## monoclinic Pb6Te5 (C2/m), spin-unpolarized
r2SCAN+rVV10 results
formation energy per atom: -0.32 eV per atom

## AgCuGa2Te2Se2 (C2)
r2SCAN+rVV10 results
formation energy per atom: -0.40 eV per atom

## monoclinic OsGe2 (C2/m)
DFT (r2SCAN) results
formation energy per atom: -0.06 eV per atom

## alpha-KNO3
DFT (r2SCAN) results
formation energy per atom: -1.06 eV per atom
experimental value: formation enthalpy -494.63 kJ/mol, or -1.0253 eV/atom (α, orthorhombic, G0_2, 298 K)

## NdMgCu4 (F-43m)
DFT (r2SCAN) results
formation energy per atom: -0.18 eV per atom

## cubic HgMn2Te4 (Fd-3m)
DFT (r2SCAN) results
formation energy per atom: -0.37 eV per atom

## monoclinic Sc3PdGa3 (C2/m)
DFT (r2SCAN) results
formation energy per atom: -0.76 eV per atom

## tetragonal Al2GeTe (I-42d)
r2SCAN+rVV10 results
formation energy per atom: -0.25 eV per atom